Simulation summary

According to r²SCAN with HSE06 band edges, a-Al2O3 with a largely disordered CrHf overlayer, with 4.5 interfacial O atoms per nm² (remark: a learned potential made the glass; doubtful) has a hole barrier of 4.802 eV.